Simulation summary

Crystal	Space group	Method	Result
ZnFeP2O8	P21/m	r2SCAN+U	states at the Fermi level 0.25 per eV per atom
Ir5WTa4	P4/mmm	DFT-r2SCAN	plasma frequency 7.09 eV; rms Fermi velocity 6.75 ×10⁵ m/s; resistivity times mean free path 7.05 ×10⁻¹⁶ Ω m²; lowest plasma frequency 6.04 eV; highest plasma frequency 7.57 eV; resistivity times mean free path along best axis 5.99 ×10⁻¹⁶ Ω m²
VTa2S6	Cm	r2SCAN+rVV10	hole mass (at 3° from a) 4.0 m_e; hole mass (along b) 4.7 m_e; hole mass (at 3° from the normal to the ab plane) 29 m_e
Y8C3OSe4	R-3m	DFT-r2SCAN	mean Bader charge (Y) 1.81 e; mean Bader charge (C) -2.35 e; mean Bader charge (O) -1.56 e; mean Bader charge (Se) -1.46 e
SeF	P1	DFT-HSE06	calculated band gap 2.57 eV
ZnPdCoZr	F-43m	DFT-r2SCAN	nearest neighbours (Co–Zn) 2.71 Å; nearest neighbours (Zr–Co) 2.71 Å; nearest neighbours (Zr–Pd) 2.71 Å
ZnCu2Pt	I-4m2	DFT-r2SCAN	mean Bader basin volume (Pt) 18.6 Å³; mean Bader basin volume (Cu) 11.2 Å³; mean Bader basin volume (Zn) 10.8 Å³
SmB3O6	C2/c	DFT-r2SCAN	elastic constant (C44) 99.7 GPa; elastic constant (C55) 99.3 GPa; elastic constant (C66) 49.4 GPa; elastic constant (C15) 41.7 GPa; elastic constant (C25) 30.9 GPa; elastic constant (C35) 42.0 GPa